DFT results

transition-state theory on RPBE with r2SCAN+rVV10's prefactor gives a single tungsten adatom on platinum (111) subjected to 1.5% in-plane biaxial compression (remark: not checked against measurements; the prefactor is assumed, and may be tenfold off) a rate per path of exchange with a surface atom (25 °C) of 0.17 s⁻¹, a rate per path of exchange with a surface atom (100 °C) of 86 s⁻¹, a rate per path of exchange with a surface atom (250 °C) of 100000 s⁻¹ and a rate per path of exchange with a surface atom (400 °C) of 5.1e+06 s⁻¹. LAK on r2SCAN geometries gives an H atom (neighbours Ga at 1.63 Å (which has 4 O), Zn at 1.91 Å (4 O); nearest O at 2.35 and 2.44 Å) at an O vacancy with one H 3.2 Å away (charge 0; as H on metal; the missing O was bonded to 2 Ga and 1 Zn; the metals nearest to the vacant site are Ga at 1.8 Å, In at 1.9 Å, Zn at 1.9 Å, Ga at 3.2 Å and Ga at 3.3 Å) in amorphous In-Ga-Zn-O (In:Ga:Zn = 2:1:1) (remark: a learned potential made the glass; this form is never the stable one in HSE06) a net s spin on the atom (in its PAW sphere) of 0.001 electrons. harmonic transition-state theory on rev-vdW-DF2 gives SiH2Br2(ads) → SiH2Br(ads) + Br(ads) on C54-TiSi2(131) (Si/Ti termination, a < b < c) (remark: this method missed its lab check on barriers; it probably has a faster way to split) a log10 of the backward rate constant in s⁻¹ (300 °C, per site at unit coverages) of 2.1 and a log10 of the reaction probability per collision from the gas (300 °C) of 0.0. HSE06 hybrid DFT gives an added F atom (bonded to 1 Si at 1.57 Å; 1.5 Å into the amorphous SiO2 from the interface) at an O vacancy with added 2 F (charge 0; 0.1 Å into the amorphous SiO2 from the interface) in a stack of monoclinic HfO2(001) on amorphous SiO2 (remark: one small model of the interface; atoms move off their sites) an intrinsic-atomic-orbital (IAO) charge of F (ground state) of -0.53 e. r2SCAN meta-GGA predicts that Ge on Al's site in Ti2AlC (P63/mmc) has a Bader charge of Ge of -1.38 e, a magnetic moment of Ge of 0 μB, a relaxation volume of -2.4 Å³, a shortest Ge-Ti distance of 2.86 Å and a shortest Ge-Al distance of 3.11 Å. HSE06 hybrid DFT predicts that the Hg_Si defect in zinc-blende SiGe (an ordered alloy, charge +1, spin 3/2, about Td symmetry, nucleus: Hg with 4 Ge at 2.59 to 2.60 Å, part of the defect and with the most spin) (remark: the ground state is unsure; probably depends on the cell's size; sensitive to the k-mesh; the isotropic part lacks core polarization) has an isotropic ¹⁹⁹Hg hyperfine coupling a of -484 MHz and an axial ¹⁹⁹Hg hyperfine coupling b (A∥ = a + 2b) of 0.00 MHz. RPBE ΔSCF on r2SCAN+rVV10 geometries predicts that a C atom (bonded to O and Co; one of 7 alike) of intact adsorbed Co2(CO)8 on CoSi2(111) (bare, Si-Co-Si termination) (coverage 0.91 per nm²) (remark: not checked against measurements; at best metastable, as a reacted form is lower) has a core-level C 1s binding-energy shift (relative to C bonded to O and Co in gaseous Co2(CO)8, a mean over 6 such atoms, after adding the adsorbate-free surface's work function) of -1.88 eV. r2SCAN meta-GGA gives interstitial H near the Al2O3/InP(001) interface, the InP being In-terminated (6.1 Å into the InP from interface 2, the lower cation-terminated (001) face of InP against Al2O3, bonded to 1 P at charge +1, bonded to 1 In at charge -1) (remark: one site in one model; its depth differs with its charge; the same calculation in HSE06 missed its lab check) an effective correlation energy U (charge 0) of -0.38 eV.